Q: What does r2SCAN give for Zr3Cu3O (space group Fd-3m)?
A: The formation energy per atom is -0.9 eV atom⁻¹.

Task: estimate the r2SCAN result for the (111̄) surface plane of InO₄Ru (space group P2₁/c, monoclinic).
Answer: ionization energy 6.6 eV

Task: estimate the HSE06 result for Ag₂BeS₄Si (space group Pc, monoclinic).
Answer: calculated energy band gap 3.5 eV

Q: What does a learned potential, on a structure that the potential relaxed and DFT didn't give for zirconium monogermanide (ZrGe) (space group Fm3̄m, cubic)?
A: The V_MLIP (MLIP-relaxed geometry, not DFT-relaxed) is 20.05 Å3/atom, the formation energy from a machine-learning potential on its own relaxed structure without DFT relaxation is -0.786 eV atom⁻¹ and the MLIP energy above competing phases (MLIP-relaxed structure, no DFT relaxation) is 82 meV atom⁻¹.

Task: estimate the r2SCAN+rVV10 result for the (211) surface plane of L12 NbZn₃.
Answer: E_surf 2.4 J m⁻²

Task: estimate the the study of doping limits (r2SCAN, against HSE06's band edges) result for cubic aluminium nitride (space group F4̄3m, cubic).
Answer: CBM energy minus n-type Fermi-level pinning energy -1.64 eV, p-type pinning level E_pin − E_VBM 0.34 eV and max(n-type doping limit below CBM, p-type doping limit above VBM) 0.34 eV

Task: estimate the r2SCAN result for MgPd₆Sb (space group P4/mmm, tetragonal).
Answer: crystallographic density Dx 10.39 g/cm³, formation energy with respect to competing phases 2 meV atom⁻¹, cohesion energy 4.06 eV atom⁻¹ and DOS(EF) 0.54 per eV per atom

Q: What does PBEsol give for BiGaSn₂ (space group I4̄2d, tetragonal)?
A: The atomic volume is 33 Å3/atom.

Task: estimate the G₀W₀@r2SCAN (with r2SCAN's spin-orbit coupling added) result for GaGeO3 (space group P-31m).
Answer: minimum vertical band gap from one-shot GW with spin-orbit coupling 4.83 eV and calculated direct QP gap minus fundamental QP gap (G_0W_0, SOC included) 0.07 eV

Task: estimate the r2SCAN+U result for double perovskite MnNaNdO₆W.
Answer: atomic volume 12 Å3/atom

Task: estimate the HSE06 result for β-LaSc3(BO3)4 (space group R32).
Answer: electronic contribution to the dielectric constant 3.29, frequency of the lowest-lying optic mode at the zone centre 45 cm⁻¹ and highest phonon frequency at Γ with the non-analytical term correction 1438 cm⁻¹

Q: What does r2SCAN+rVV10 give for NSc₂Zn (space group P6₃/mmc, hexagonal)?
A: The modulus of rigidity is 54 GPa and the elastic modulus (E) is 139 GPa.

Task: estimate the r2SCAN result for NiRh2O4 (space group I41/amd).
Answer: crystallographic density Dx 7.12 g/cm³, formation energy with respect to competing phases 44 meV atom⁻¹ and cohesion energy 4.77 eV atom⁻¹

Task: estimate the r2SCAN result for TcU₂ (space group Cmmm, orthorhombic).
Answer: bulk elastic modulus 149 GPa

Task: estimate the r2SCAN+rVV10, against HSE06's band edges result for a Fe substitutional on Sn in AsMg₂P₃Sn₂ (space group C2, monoclinic).
Answer: donor ionisation energy (EC − ED) 1.55 eV, EA − EV 0.37 eV and energy separation between the deepest defect level and the nearest band edge 0.37 eV

Task: estimate the r2SCAN result for Fe at infinite dilution in GeSi₃Ti₂ (space group C222₁, orthorhombic).
Answer: dilute heat of solution of Fe 0.57 eV, E_sol(Fe) at the solubility limit 1.32 eV and relaxation volume of the Fe solute -5.4 Å³